First-principles data

We ran DFT (PBE) on spinel Y$_2$MgSe$_4$ and found that its net moment is 0.0 μB per atom.
We ran r2SCAN+rVV10 on TlBr in Cmcm and found that its net moment is 0.0 μB per atom.